Ba$_{3}$Mo$_{2}$O$_{7}$ (I4/mmm) by PET-OMAD-S (machine-learned potential) => bulk modulus 139 GPa
Li$_{2}$TaOF$_{5}$ (P3$_{1}$) by SevenNet-l3i5+D3(BJ) (machine-learned potential) => bulk modulus 56 GPa